r²SCAN+rVV10 predicts that a single Ni adatom on clean TaC(100) has a nearest-neighbour distance to C at the saddle point for the most facile hop of 2.03 Å, an adatom z coordinate at the saddle point of the easiest hop, with the clean surface's topmost atom at z = 0 of 1.47 Å, a Bader charge at the transition state of the lowest-barrier hop of 0.00 e and an unsigned Hirshfeld spin moment of the adatom in the transition state for the easiest hop of 0.00 Bohr magnetons.